{"formula": "monoclinic LiTl₂Pu₃O₁₂", "sg": "C2/m", "xc": "r2SCAN+U", "depth of the other spin channel's band edge below the valence band maximum [eV]": 0.07, "onset of opposite-spin states above the bottom of the conduction band [eV]": 0.10}
{"formula": "monoclinic Cs₃DyEr₂Te₆", "sg": "C2/m", "xc": "r2SCAN+rVV10", "b-axis hole effective mass [m₀]": 0.37, "hole mass along the a-axis [m₀]": 0.37, "effective hole mass along the ab-plane normal [m₀]": 2.8}